First-principles data

When B4Mn in #137 is calculated with r2SCAN, with independent particles, the film extinction coefficient at 365 nm is 2.02 and the optical constant n of the film at a wavelength of 365 nm is 4.67.

We ran r2SCAN with the gap of HSE06, with independent particles on half-Heusler HfCoBi in F-43m and found that its film extinction coefficient at 365 nm is 2.85 and its optical constant n of the film at a wavelength of 365 nm is 4.30.

When Bi2S4Sn in #166 is calculated with r2SCAN with the gap of HSE06, with independent particles, the film extinction coefficient at 365 nm is 3.22 and the optical constant n of the film at a wavelength of 365 nm is 4.06.

We ran r2SCAN+U with the gap of HSE06, with independent particles on Mn2O6Rh in #136 and found that its film extinction coefficient at 365 nm is 1.42 and its optical constant n of the film at a wavelength of 365 nm is 3.39.

We ran r2SCAN, with independent particles on CaBi6S4 in P-3m1 and found that its film extinction coefficient at 365 nm is 2.41 and its optical constant n of the film at a wavelength of 365 nm is 3.79.

When Al4Ga4OsRu3 in #99 is calculated with r2SCAN, with independent particles, the film extinction coefficient at 365 nm is 2.42 and the optical constant n of the film at a wavelength of 365 nm is 3.99.

When AsCdHgP3 in #5 is calculated with r2SCAN+rVV10 with the gap of HSE06, with independent particles, the film extinction coefficient at 365 nm is 2.34 and the optical constant n of the film at a wavelength of 365 nm is 3.74.

We ran r2SCAN+rVV10, with independent particles on PaOs3B in P63/mmc and found that its film extinction coefficient at 365 nm is 3.07 and its optical constant n of the film at a wavelength of 365 nm is 4.14.